{"compound": "Mg₆Cd₆Sn₁₂P₂₃H", "space_group": "P1", "method": "HSEsol", "density [g/cm³]": 4.19}
{"compound": "eta-Zr₄Ru₂N", "method": "DFT-r2SCAN", "density [g/cm³]": 8.17, "energy above competing phases [meV/atom]": 64, "cohesive energy [eV/atom]": 6.66, "states at Fermi level [per eV per atom]": 0.37}
{"compound": "InGa3As4", "space_group": "I-42m", "method": "r2SCAN+rVV10", "density [g/cm³]": 5.44, "energy above competing phases [meV/atom]": 12, "cohesive energy [eV/atom]": 3.41}
{"compound": "Cs2RbIn2AlSe6", "space_group": "C2", "method": "r2SCAN+rVV10", "density [g/cm³]": 4.51, "energy above competing phases [meV/atom]": 34, "cohesive energy [eV/atom]": 3.49}
{"compound": "Sr₂Pd₆Si", "space_group": "P3̄m1", "method": "DFT-r2SCAN", "density [g/cm³]": 8.32, "cohesive energy [eV/atom]": 4.28, "states at Fermi level [per eV per atom]": 0.265}
{"compound": "Be10Ge3Te16", "space_group": "P-43n", "method": "r2SCAN+rVV10", "density [g/cm³]": 5.29, "energy above competing phases [meV/atom]": 20, "cohesive energy [eV/atom]": 3.45}
{"compound": "Na2Ba4C12H7", "space_group": "P3m1", "method": "r2SCAN+rVV10", "density [g/cm³]": 3.39, "energy above competing phases [meV/atom]": 28, "cohesive energy [eV/atom]": 5.09, "states at Fermi level [per eV per atom]": 0.13}
{"compound": "Cr₇C₅", "space_group": "Pnma", "method": "DFT-PBEsol", "density [g/cm³]": 6.93, "energy above competing phases [meV/atom]": 37, "states at Fermi level [per eV per atom]": 0.81}
{"compound": "TlAgZnSiS4", "space_group": "I-4", "method": "r2SCAN+rVV10", "density [g/cm³]": 5.11, "energy above competing phases [meV/atom]": 46, "cohesive energy [eV/atom]": 3.68}
{"compound": "Ru7RhGe12", "space_group": "P21212", "method": "DFT-r2SCAN", "density [g/cm³]": 9.17, "energy above competing phases [meV/atom]": 19, "cohesive energy [eV/atom]": 5.13, "states at Fermi level [per eV per atom]": 0.28}
{"compound": "copper dialuminide", "space_group": "Fddd", "method": "DFT-r2SCAN", "density [g/cm³]": 4.50, "energy above competing phases [meV/atom]": 62, "cohesive energy [eV/atom]": 3.84, "states at Fermi level [per eV per atom]": 0.30, "experiment": "CuAl2 (khatyrkite, I4/mcm): density = 4.42 g/cm³ (calculated from X-ray cell, natural crystal with minor Zn)"}
{"compound": "AuSb16F47", "space_group": "Cm", "method": "optB86b-vdW", "density [g/cm³]": 4.81, "energy above competing phases [meV/atom]": 32}
{"compound": "CsPt₅SbTe₂", "space_group": "Cmmm", "method": "DFT-r2SCAN", "density [g/cm³]": 11.35, "energy above competing phases [meV/atom]": 106, "cohesive energy [eV/atom]": 4.41, "states at Fermi level [per eV per atom]": 0.42}
{"compound": "Y7Ni8TiOF39", "space_group": "P2", "method": "r2SCAN+U", "density [g/cm³]": 4.02, "energy above competing phases [meV/atom]": 80}
{"compound": "ThGeO4", "space_group": "I41/amd", "method": "DFT-r2SCAN", "density [g/cm³]": 7.09, "energy above competing phases [meV/atom]": -9, "cohesive energy [eV/atom]": 6.55, "experiment": "density = 7.08 g/cm³ (zircon (β), directly measured density)"}
{"compound": "BaMgGa", "space_group": "P4/nmm", "method": "DFT-r2SCAN", "density [g/cm³]": 4.18, "energy above competing phases [meV/atom]": -22, "cohesive energy [eV/atom]": 2.57, "states at Fermi level [per eV per atom]": 0.69}